Task: estimate the hybrid DFT (HSE06) result for the Mg_Si-B_C complex in 4H-CSi (remark: B_C–Mg_Si(+3) can rearrange into a lower defect; B_C–Mg_Si can rearrange into a lower defect).
Answer: net spin magnetic moment ms at defect charge +3 0 Bohr magnetons

Q: What does hybrid DFT (HSE06) give for the Y_Hf-Y_Hf complex in ordered Hf₀.₅Zr₀.₅O₂ [Pc] (an ordered alloy) (remark: the host may rearrange around Y_Hf–Y_Hf(+2))?
A: The net spin magnetic moment ms at defect charge +2 is 2 Bohr magnetons.